formula  space group  functional  refractive-index anisotropy Δn at 589 nm (when below the direct energy gap)  refractive index at 589 nm (for photon energies below the direct gap)
MgCd4S5  I-4  r2SCAN with independent particles and G0W0's gap, at 589 nm  0.001  2.28
PdSe2O5  C2/c  r2SCAN with independent particles and HSE06's gap, at 589 nm  0.048  2.09
Gd2W3O12  Pbcn  r2SCAN+U with independent particles and r2SCAN+U's gap, at 589 nm  0.007  1.80
HfTi$_3$O$_8$  P2/c  r2SCAN with independent particles and HSE06's gap, at 589 nm  0.151  2.37
NiSnO$_3$  R$\bar{3}$  r2SCAN+U with independent particles and r2SCAN+U's gap, at 589 nm  0.019  2.17
La$_2$Zr$_2$O$_5$S$_2$  I4/mmm  r2SCAN with independent particles and HSE06's gap, at 589 nm  0.015  2.27
CdBeTe2  P-4m2  r2SCAN+rVV10 with independent particles and HSE06's gap, at 589 nm  0.063  2.91
alpha-Gd$_2$Mo$_3$O$_{12}$  -  r2SCAN with independent particles and HSE06's gap, at 589 nm  0.101  2.18
ilmenite-type ZnGeO$_3$  -  r2SCAN with independent particles and HSE06's gap, at 589 nm  0.020  1.94
trirutile-type MgTa$_2$O$_6$  -  r2SCAN with independent particles and HSE06's gap, at 589 nm  0.091  2.15
β-AgVO3  Cm  r2SCAN+rVV10 with independent particles and HSE06's gap, at 589 nm  0.268  2.70
MnZrO$_3$  R3c  r2SCAN with independent particles and HSE06's gap, at 589 nm  0.053  2.10